{"formula": "Y8O10(O2)F2", "sg": "Cm", "xc": "r2SCAN", "share of the equilibrium shape on its main form of face [%]": 62}